According to r2SCAN molecular dynamics, the recoil ejection of HfF from the surface of fluorinated monoclinic HfO2(-111), with 18.3 F per nm² (kick along the outward normal to the group HfF as a whole with ligands that it shared with its neighbours, which has 4 Hf-O, 3 Hf-F and 1 F-Hf bonds to the surface and whose Hf lies 2.72 Å below the highest atom, 1.31 nm² cell at 0 K) (remark: not checked against measurements; may be off, as the trajectory didn't conserve energy well) has an estimated asymptotic outward kinetic energy of HfF2O for an initial recoil energy of 22.25 eV of 1.09 eV.